Simulation summary

[r2SCAN ΔSCF on r2SCAN+rVV10 geometries] fluorinated monoclinic HfO2(001) surface with 7.6 bridging F atoms per nm², F atom (bonded to Cl; F-Cl 1.66 Å) of intact adsorbed ClF3, θ = 0.95 nm⁻² (remark: not checked against measurements; one of several forms of this termination; the surface is metastable, as it has a lower form; at best metastable, as a reacted form is lower): initial-state part of the F 1s shift (relative to F bonded to Cl in gaseous ClF3, 1.71 Å from its heavy neighbour) = 1.95 eV
[r2SCAN ΔSCF on r2SCAN+rVV10 geometries] hydroxylated monoclinic ZrO2(-111), with 4.5 bridging OH per nm², F atom (bonded to Xe) of intact adsorbed XeF2, coverage 0.75 per nm² (remark: not checked against measurements; at best metastable, as a reacted form is lower): ΔBE_initial(F 1s) vs. F bonded to Xe in XeF2(g) = 0.53 eV
[r2SCAN ΔSCF on r2SCAN+rVV10 geometries] clean (10-10)-oriented AlN surface, F atom (in F4Mo; bonded to Mo, and to Al of the surface; F-Mo 2.17 Å, F-surface Al 1.79 Å; one of 2 alike) of reacted MoF6 (split into F4Mo (on Al and N) and 2 × F (on Al)), θ = 1.08 nm⁻² (remark: not checked against measurements; other products may be lower): ΔBE_initial(F 1s) vs. F bonded to Mo in MoF6(g) = -1.43 eV